Q: What does r²SCAN give for YZnAl3 in I4mm?
A: The shear modulus is 47.5 GPa, the Young's modulus is 120 GPa, the Poisson ratio is 0.26, the density is 4.16 g/cm³, the hydrostatic bulk modulus is 83.9 GPa and the universal anisotropy index is 0.15.

Task: estimate the r²SCAN result for orthorhombic Ba2AuGeSi2 in Fmmm.
Answer: shear modulus 41.9 GPa, Young's modulus 102 GPa, Poisson ratio 0.21, density 6.21 g/cm³, hydrostatic bulk modulus 57.9 GPa and universal anisotropy index 0.26

Q: What does r²SCAN give for orthorhombic Bi2InTaO7 in Imma?
A: The shear modulus is 73.8 GPa, the Young's modulus is 192 GPa, the Poisson ratio is 0.30, the density is 9.05 g/cm³, the hydrostatic bulk modulus is 161 GPa and the universal anisotropy index is 0.20.

Q: What does r2SCAN+rVV10 give for monoclinic C7H6AgN5 in P21/c?
A: The shear modulus is 9.6 GPa, the Young's modulus is 25.5 GPa, the Poisson ratio is 0.32, the density is 2.39 g/cm³, the hydrostatic bulk modulus is 19.2 GPa and the universal anisotropy index is 8.4.

Q: What does r²SCAN give for Rh3Pt2Ga3 in Immm?
A: The shear modulus is 56.2 GPa, the Young's modulus is 155 GPa, the Poisson ratio is 0.38, the density is 13.3 g/cm³, the hydrostatic bulk modulus is 214 GPa and the universal anisotropy index is 2.0.

Task: estimate the r²SCAN result for trigonal YBiRuO6 in P-31c.
Answer: shear modulus 63.1 GPa, Young's modulus 158 GPa, Poisson ratio 0.25, density 6.82 g/cm³, hydrostatic bulk modulus 98.0 GPa and universal anisotropy index 0.84

Task: estimate the r²SCAN result for monoclinic VRh4Pt2 in C2/m.
Answer: shear modulus 140 GPa, Young's modulus 359 GPa, Poisson ratio 0.28, density 14.4 g/cm³, hydrostatic bulk modulus 275 GPa and universal anisotropy index 0.40

Q: What does r²SCAN give for tetragonal Sc3MgPd4 in I4/mmm?
A: The shear modulus is 39.4 GPa, the Young's modulus is 106 GPa, the Poisson ratio is 0.35, the density is 6.99 g/cm³, the hydrostatic bulk modulus is 115 GPa and the universal anisotropy index is 0.26.

Q: What does r²SCAN give for La8Mg2Al in C2/m?
A: The shear modulus is 15.0 GPa, the Young's modulus is 38.9 GPa, the Poisson ratio is 0.30, the density is 5.32 g/cm³, the hydrostatic bulk modulus is 31.9 GPa and the universal anisotropy index is 2.6.

Q: What does r²SCAN give for rhombohedral CaMg2Au2Al2 in R-3m?
A: The shear modulus is 37.1 GPa, the Young's modulus is 93.2 GPa, the Poisson ratio is 0.26, the density is 6.16 g/cm³, the hydrostatic bulk modulus is 56.1 GPa and the universal anisotropy index is 0.99.

Q: What does r²SCAN give for monoclinic Ba8Zn2Ga in C2/m?
A: The shear modulus is 6.1 GPa, the Young's modulus is 15.5 GPa, the Poisson ratio is 0.26, the density is 4.39 g/cm³, the hydrostatic bulk modulus is 9.7 GPa and the universal anisotropy index is 2.4.

Q: What does r²SCAN give for Mg3Au4Al4 in Immm?
A: The shear modulus is 25.3 GPa, the Young's modulus is 69.6 GPa, the Poisson ratio is 0.38, the density is 7.93 g/cm³, the hydrostatic bulk modulus is 95.1 GPa and the universal anisotropy index is 1.2.

Task: estimate the r2SCAN+rVV10 result for IrF5 in C2/c.
Answer: shear modulus 17.9 GPa, Young's modulus 44.3 GPa, Poisson ratio 0.24, density 6.32 g/cm³, hydrostatic bulk modulus 23.8 GPa and universal anisotropy index 2.0

Task: estimate the r²SCAN result for orthorhombic V5W5Si6 in Amm2.
Answer: shear modulus 145 GPa, Young's modulus 365 GPa, Poisson ratio 0.26, density 10.4 g/cm³, hydrostatic bulk modulus 248 GPa and universal anisotropy index 0.06

Q: What does r²SCAN give for orthorhombic ZrTi4N6 in Cmcm?
A: The shear modulus is 168 GPa, the Young's modulus is 416 GPa, the Poisson ratio is 0.24, the density is 5.48 g/cm³, the hydrostatic bulk modulus is 260 GPa and the universal anisotropy index is 0.19.

Task: estimate the r²SCAN result for tetragonal LaMg2Ag2 in I4/mmm.
Answer: shear modulus 13.5 GPa, Young's modulus 37.5 GPa, Poisson ratio 0.39, density 5.60 g/cm³, hydrostatic bulk modulus 55.5 GPa and universal anisotropy index 2.9

Task: estimate the r2SCAN+U result for Zn2GaV3O8 in R-3.
Answer: shear modulus 77.8 GPa, Young's modulus 206 GPa, Poisson ratio 0.32, density 5.39 g/cm³, hydrostatic bulk modulus 190 GPa and universal anisotropy index 0.29

Task: estimate the r²SCAN result for cubic Y4MgPt in F-43m.
Answer: shear modulus 22.8 GPa, Young's modulus 60.1 GPa, Poisson ratio 0.32, density 5.73 g/cm³, hydrostatic bulk modulus 55.8 GPa and universal anisotropy index 0.04

Task: estimate the r2SCAN+rVV10 result for tetragonal Cs3LaI6 in P42/m.
Answer: shear modulus 6.5 GPa, Young's modulus 16.8 GPa, Poisson ratio 0.28, density 4.49 g/cm³, hydrostatic bulk modulus 12.8 GPa and universal anisotropy index 0.10

Task: estimate the r2SCAN+rVV10 result for tetragonal Tl2RuCl6 in I4/mmm.
Answer: shear modulus 11.3 GPa, Young's modulus 29.4 GPa, Poisson ratio 0.30, density 5.31 g/cm³, hydrostatic bulk modulus 24.9 GPa and universal anisotropy index 0.71

Q: What does r²SCAN give for Pd3Ga7 in Im-3m?
A: The shear modulus is 46.9 GPa, the Young's modulus is 123 GPa, the Poisson ratio is 0.31, the density is 7.92 g/cm³, the hydrostatic bulk modulus is 108 GPa and the universal anisotropy index is 0.18.

Task: estimate the r²SCAN result for hexagonal LaIrIn in P-62m.
Answer: shear modulus 32.4 GPa, Young's modulus 87.8 GPa, Poisson ratio 0.36, density 10.6 g/cm³, hydrostatic bulk modulus 102 GPa and universal anisotropy index 0.25

Q: What does r2SCAN+U give for triclinic CoTe6O13 in P-1?
A: The shear modulus is 32.3 GPa, the Young's modulus is 79.1 GPa, the Poisson ratio is 0.23, the density is 5.96 g/cm³, the hydrostatic bulk modulus is 48.1 GPa and the universal anisotropy index is 0.85.

Q: What does r²SCAN give for tetragonal BaLa8Co4 in I4/m?
A: The shear modulus is 9.9 GPa, the Young's modulus is 26.7 GPa, the Poisson ratio is 0.35, the density is 5.94 g/cm³, the hydrostatic bulk modulus is 28.7 GPa and the universal anisotropy index is 0.79.